DFT results

The reaction Si-O + H2O → Si-OH + H-O of one molecule with one Si-O bond in borophosphosilicate glass with three B and two P to 14 Si (modelled as Si28B6P4O75) (mean over 3 typical bonds) was studied in PBE0-D3(BJ) on r2SCAN+rVV10 geometries (remark: barely checked against measurements; the glass is a bond-switching model; probably about 0.2 eV too low, to judge by coupled cluster on molecules; at some sites a higher saddle may lie on the way), where its transition-state energy (relative to the free gas and the empty glass) equals 1.38 eV.

gaseous Ge(NMe2) (name: (dimethylamido)germanium) was studied in r2SCAN-D4//ωB97X-D3(BJ) (remark: not checked against measurements), where its vertical ionization energy equals 6.62 eV, its adiabatic ionization energy equals 6.57 eV and its vertical electron affinity equals 0.24 eV.

An O atom (bonded to 1 In, 1 Ga and 1 Zn; 3.27 Å from the defect) at an O vacancy (charge +2; the missing O was bonded to 1 In and 2 Ga; nearest metals In at 2.0 Å, Ga at 2.7 Å, Ga at 3.0 Å, Ga at 3.2 Å and Ga at 3.7 Å) in amorphous InGaZnO4 of low density (4.75 g/cm³) was studied in DFT-r2SCAN (remark: not checked against measurements; a learned potential made the glass; includes a lasting rearrangement of the glass; without the cell's charged background, about 0.2 eV higher per unit of positive charge; with the core hole its sign may differ), where its initial-state O 1s binding-energy shift (relative to its element's mean in the defect-free film) equals -0.10 eV and its initial-state O 1s binding-energy shift (relative to the same atom without the defect) equals 0.20 eV.

an adlayer of CH3 on Mo(321) (1.11 nm² cell) was studied in rev-vdW-DF2, where its work function (10.8 per nm²) equals 3.78 eV and its mean Bader charge per adsorbate (10.8 per nm²) equals -0.50 e.

[Co(H$_2$P$_2$O$_7$)(H$_2$O)$_4$] in water (octahedral, quartet, ligand bound by 2 phosphoryl O, protonated at phosphoryl O ×2; ligand, in any protonation state: pyrophosphate) was studied in B3LYP-D4/C-PCM with no outer waters, where its highest harmonic wavenumber equals 3827 cm-1.

Within transition-state theory on rev-vdW-DF2//r2SCAN+rVV10, the reaction NH2* + MeSH → SMe* + NH3 (MeSH = methanethiol) on NH$_2$/NH-terminated amorphous Si$_3$N$_4$ (4.3 NH$_2$/nm², 4.3 NH/nm²) (1.16 nm² surface unit cell, gas-phase pressure of 10 Pa) (remark: not checked against measurements; its edge-sharing tetrahedra may be unusually reactive; one patch of a glass that a learned potential made; the slab has a lower form) is found to have a Arrhenius activation energy of desorption of the gaseous product (250 °C) of 0.42 eV and a log10 of the rate constant of desorption of the gaseous product in s⁻¹ (250 °C) of 10.6.

gaseous InMe3(SMe2) (name: (dimethyl sulfide)trimethylindium) was studied in r2SCAN-D4//ωB97X-D3(BJ) (remark: not checked against measurements; the ion is at best metastable; a dipole-bound anion wouldn't show in this basis), where its adiabatic electron affinity (the anion is in loosely held pieces) equals 0.01 eV.

Within transition-state theory with Eckart tunneling on PW6B95-D3(BJ)//ωB97X-D3(BJ), the gas-phase conversion of WOCl$_4$ to WO(NH$_2$NH)Cl$_3$ via protonolysis by N$_2$H$_4$ with release of HCl (remark: the same calculation in ωB97M-V missed its lab check on rates; overstated, as the saddle lies below the reactants) is found to have a log10 of the rate constant in cm³ molecule⁻¹ s⁻¹ (100 °C, high-pressure limit) of -14.1, a log10 of the rate constant in cm³ molecule⁻¹ s⁻¹ (200 °C, high-pressure limit) of -14.2, a log10 of the rate constant in cm³ molecule⁻¹ s⁻¹ (300 °C, high-pressure limit) of -14.3 and a log10 of the rate constant in cm³ molecule⁻¹ s⁻¹ (400 °C, high-pressure limit) of -14.3.

Within ωB97M-V//ωB97X-D3(BJ), the gas-phase dissociative electron attachment e⁻ + CF3CF2CHF2 → CF3CF2CHF⁻ + F (parent molecule: 1,1,1,2,2,3,3-heptafluoropropane) (remark: not checked against measurements) is found to have a thermochemical threshold energy at 0 K of 3.24 eV.

Within DFT-r2SCAN, (Zn, Si) co-doped layered hexagonal AlN with 8.33% Zn and 8.33% Si on the cation sites, layers held flat (pinned to the wurtzite polymorph's (0001) surface mesh, biaxial in-plane strain of +2%, cation disorder from a single Al$_{40}$Zn$_4$Si$_4$N$_{48}$ SQS) (remark: not checked against measurements) is found to have an energy relative to the wurtzite film of 321.8 meV per formula unit.

An O interstitial adjacent to a substitutional Al impurity at the Si site ($\mathrm{O_{i}}$–$\mathrm{Al_{Si}}$) in 4H-SiC (P6$_3$mc) (4H polytype, charge -1, on the Si site with 4 C at 1.88 to 1.89 Å, atom: Si with 1 O at 1.60 Å and 3 C at 1.83 to 1.84 Å, 1.6 Å from the defect) was studied in HSE06 ΔSCF on r2SCAN geometries (remark: such values missed their lab check; the frozen core may make Si's shifts 10 to 20% too large), where its core-level Si 2p binding-energy shift (relative to the same site in the perfect crystal) equals -0.36 eV and its core-level Si 2p binding-energy shift (relative to the mean over Si's sites in the perfect crystal) equals -0.34 eV.

Within RPBE, Ta migration by the vacancy mechanism in fcc Ir (Fm-3m) (path: the lowest for long-range travel, on Ir's site, paired with a vacancy of Ir) (remark: a rival form or path lies close; the same calculation in PBEsol missed its lab check) is found to have a migration volume (positive if pressure raises the barrier) of 3.5 Å³, a slope of the migration barrier with tensile biaxial strain in the (111) plane (minimum over orientations) of -156 meV/%, a slope of the migration barrier with tensile biaxial strain in the (111) plane (maximum over orientations) of -61 meV/%, a slope of the migration barrier with tensile strain under uniaxial stress along [100] (minimum over orientations) of -187 meV/% and a slope of the migration barrier with tensile strain under uniaxial stress along [100] (maximum over orientations) of 67 meV/%.

When InP (F-43m) is measured, the defect level above the valence band is 0.25 eV (for Mn, acceptor, DLTS). Within DFT-HSE06, Mn on In's site in zinc-blende InP (F-43m) (remark: may be too deep; less sure for a partly filled d or f shell; this method missed its lab check) is found to have a transition level above valence band (0/-1) of 0.23 eV and a transition level below conduction band (0/-1) of 1.19 eV.

Tricarbonyl(1,3-cyclohexadiene)ruthenium adsorbed on amorphous HfO$_2$ with 6.7×10¹⁴ OH/cm² (1.19 nm² surface unit cell) was studied in transition-state theory on optB88-vdW//r2SCAN+rVV10 (remark: not checked against measurements; one patch of a glass that a learned potential made), where its Arrhenius activation energy of molecular desorption (250 °C) equals 1.03 eV, its log10 of the rate constant of molecular desorption in s⁻¹ (150 °C) equals 5.6, its log10 of the rate constant of molecular desorption in s⁻¹ (250 °C) equals 8.0, its log10 of the rate constant of molecular desorption in s⁻¹ (350 °C) equals 9.5 and its log10 of the rate constant of molecular desorption in s⁻¹ (450 °C) equals 10.7.

Within DFT-r2SCAN, a Zn atom (neighbours O at 1.91, 1.94 and 2.01 Å; H at 1.68 Å; nearest metal Zn at 2.91 Å; 1.68 Å from the defect) at interstitial H (charge -1; as H on metal; nearest metals Zn at 1.7 Å, In at 2.0 Å, In at 2.8 Å, In at 3.0 Å and Zn at 3.1 Å) in amorphous In-Ga-Zn oxide (In:Ga:Zn = 5:1:6) (remark: such values missed their lab check; a learned potential made the glass; usually not the lowest form at this charge) is found to have a quadrupole coupling C_Q of ⁶⁷Zn of -18.0 MHz and a field-gradient asymmetry η of 0.41.

Within ωB97X-D3(BJ), gaseous InCl(OtBu)⁺ (singlet, cation of: (tert-butoxo)chloroindium) (remark: the ion is at best metastable) is found to have a zero-point energy of 3.454 eV.

Within ωB97M-V//ωB97X-D3(BJ), the gas-phase dissociation Htfac⁺ (rearranged) → CF3C(OH)CHC(O)CH2 + H⁺ (parent molecule: trifluoroacetylacetone (enol)) (remark: not checked against measurements) is found to have a dissociation energy at 0 K of 8.21 eV.

An O atom (bonded to 3 In and 1 Ga; 3.26 Å from the defect) at an O vacancy (charge 0; the missing O was bonded to 2 In and 1 Ga; nearest metals Ga at 1.6 Å, In at 2.2 Å, In at 2.6 Å, Ga at 3.0 Å and In at 3.6 Å) in amorphous InGaO_x (In/Ga = 3/1) was studied in LAK on r2SCAN geometries (remark: such values missed their lab check; a learned potential made the glass), where its quadrupole coupling C_Q of ¹⁷O equals 4.20 MHz.

The reaction SiH3CH3(g) → SiH2CH3* + H* (dissociative adsorption) at two neighbouring rebonded atoms at a step's foot (bare Si and bare Si) on stepped Si(001)-(2×1) with rebonded SB steps, H-terminated except at the reaction site (surface cell area 4.73 nm²) was studied in r2SCAN+rVV10 (remark: the saddle may be that of another motion), where its zero-point correction to the activation barrier (from the adsorbed state) equals -0.03 eV and its zero-point correction to the transition-state energy (relative to the separated reactants) equals -0.02 eV.

Within harmonic transition-state theory on optB88-vdW//rev-vdW-DF2, SiBrCl(ads) → SiBr(ads) + Cl(ads) on Si-terminated TaSi$_2$(10$\bar{1}$2) (remark: the same calculation in rev-vdW-DF2 missed its lab check on barriers; the saddle is mainly another motion than the bond's breaking) is found to have a log10 of the forward rate constant in s⁻¹ (200 °C) of 8.9, a log10 of the forward rate constant in s⁻¹ (300 °C) of 9.5, a log10 of the forward rate constant in s⁻¹ (400 °C) of 9.9 and a log10 of the backward rate constant in s⁻¹ (300 °C, per site at unit coverages) of 4.2.

O vacancy with 2 added H atoms near the amorphous SiO$_2$/amorphous InGaZnO$_4$ interface (depth in a-InGaZnO$_4$ = 6.4 Å, relative to interface 1) was studied in HISS (remark: one site in one model; one charge is only metastable; the passivant doesn't stay bonded at the defect; includes a wider rearrangement of the stack; an unsure charge correction; its depth differs with its charge; the same calculation in HSE06 missed its lab check), where its transition level above valence band of amorphous InGaZnO4 (+4/+3) equals 4.93 eV.

Within DFT-HSE06, substitutional Sb ($\mathrm{Sb_{Te}}$) in trigonal Te (using elemental reference phases for the atomic chemical potentials) (remark: an unsure finite-size correction; not checked against measurements) is found to have a formation energy with Fermi level in mid gap of 0.07 eV, a most stable charge with Fermi level in mid gap of -1 e and a formation energy with Fermi level at valence band top (charge -1) of 0.43 eV.

Within a mean-field microkinetic model on r2SCAN+rVV10//rev-vdW-DF2 (worse than guessing on published processes), the thermal ALD cycle TiF$_4$ → purge → AlH(CH$_3$)$_2$ → purge for Al$_3$Ti on the Al-terminated (110) surface of Al$_3$Ti (doses: 10 Pa for 2 s then 100 Pa for 10 s, with 5 s purges) (remark: this model missed its lab check; saturation is unsure, as dense layers rebuild the surface; the cycles deposit an excess of the co-reactant's metal, off the film's composition, with solid C favoured; the amount may depend on the film's assumed reach; the co-reactant alone keeps depositing its own metal; the outcome rests on a by-product's vapour pressure, which is very unsure) is found to have a net Al growth per cycle (400 °C) of 440000 atoms/nm² and a net Ti growth per cycle (400 °C) of 3.8 atoms/nm².

In$_2$O$_3$(111) (bixbyite phase, hydroxylated, 3.4 μ-OH/nm²) + 3.4 adsorbed HF/nm² (surface unit cell of 1.78 nm²) was studied in r2SCAN+rVV10 (remark: a rebuilt layer, which a real surface needn't reach), where its highest occupied level of the slab's upper half (relative to vacuum) equals -7.36 eV and its lowest unoccupied level of the slab's upper half (relative to vacuum) equals -5.42 eV.

scandium-doped ZrO$_2$ in the polar Pca2_1 phase, Sc on 6.25% of cation sites with compensating V_O on 1.56% of O sites (polar-phase (111) in-plane lattice, ε$_∥$ = 0%, this phase in its lowest-energy epitaxial orientation, single quasirandom Zr$_{30}$Sc$_2$O$_{63}$ supercell) was studied in DFT (LDA) (remark: not checked against measurements), where its shortest edge of the pseudocubic cell equals 5.017 Å, its middle edge of the pseudocubic cell equals 5.043 Å and its longest edge of the pseudocubic cell equals 5.199 Å.

Within TASK on r2SCAN geometries, ZnO (hexagonal, P63mc) with 6.25% In occupancy on the Zn site (2.6×10²¹ cm⁻³) (non-SOC calculation, ordered array of neutral impurities, host at its undoped r2SCAN lattice constants) (remark: not checked against measurements) is found to have a Fermi level above the conduction band edge (undoped host with as many electrons in jellium) of 1.741 eV.

Within harmonic transition-state theory on RPBE//rev-vdW-DF2, the elementary step CH$_2$NH$_2$* + * → CH$_2$* + NH$_2$* on Cu(111) is found to have a log10 of the forward rate constant in s⁻¹ (200 °C) of -1.9, a log10 of the forward rate constant in s⁻¹ (300 °C) of 0.7, a log10 of the forward rate constant in s⁻¹ (400 °C) of 2.5 and a log10 of the backward rate constant in s⁻¹ (300 °C, per site at unit coverages) of 5.4.

Within RPBE on r2SCAN geometries, In on Rh's site at the intrinsic stacking fault on (111) in Rh (Fm-3m) (remark: not checked against measurements) is found to have a segregation energy (on the site nearest the fault plane, negative if bound) of -0.112 eV.

A substitutional P impurity at the Si site adjacent to a substitutional F impurity at the O site ($\mathrm{P_{Si}}$–$\mathrm{F_{O}}$) in α-quartz SiO$_2$ (P3$_2$21) (lowest-energy configuration for each charge state) was studied in DD-r2SCAN (remark: not checked against measurements), where its relaxation volume (charge 0) equals 19.2 Å³, its slope of the formation energy with tensile biaxial strain in the (001) plane (charge 0) equals -94 meV/%, its slope of the formation energy with tensile strain under uniaxial stress along [100] (charge 0, minimum over orientations) equals -50 meV/% and its slope of the formation energy with tensile strain under uniaxial stress along [100] (charge 0, maximum over orientations) equals -22 meV/%.

the aqueous reaction NH2OH + Si(OH)3(OSiH3) → Si(OH)3(ONH2) + SiH3(OH) (undissociated molecules at 1 mol/L in pure water, no explicit solvent) was studied in r2SCAN-D4/SMD//B3LYP-D4 (remark: checked against only a few measurements), where its Gibbs energy of reaction at 25 °C equals 17.8 kJ/mol.

Within DFT-PBEsol, Al-substituted perovskite CaTiO$_3$ (1 Al_Ti + 1 H_i per 8 f.u.) (most favorable arrangement found, cell and ions relaxed, space group P1, pseudo-cubic axes with a ≤ b ≤ c, monodomain fixed-strain response at 0 K) (remark: the same calculation in r2SCAN+rVV10 missed its lab check; the cell is polar, so this may be a frozen ferroelectric's response; r2SCAN+rVV10 overestimates undoped CaTiO3's permittivity) is found to have a permittivity between fields of ±1 MV/cm (along b) of 122, a polarization induced by 1 MV/cm (along b, in the stiffer sense) of 9.47 μC/cm², an energy density stored at 1 MV/cm (along b, in the stiffer sense) of 3.86 J/cm³, a polarization induced by 1 MV/cm (along b, in the softer sense) of 11.98 μC/cm² and an energy density stored at 1 MV/cm (along b, in the softer sense) of 5.43 J/cm³.

orthorhombic Mo$_2$BC (Cmcm) (r2SCAN-relaxed structure, c < a < b) was studied in r2SCAN with spin–orbit coupling + Boltzmann transport with a constant mean free path (remark: the same calculation in r2SCAN missed its lab check; the lattice has imaginary phonons at 295 K in one or more functionals; so anisotropic that a polycrystal's value can lie far from the mean), where its apparent carrier density from the size of the mean Hall coefficient at 295 K equals 3.03 ×10²² cm⁻³ and its Hall mobility at 295 K per nm of mean free path equals 1.82 cm²/(V s).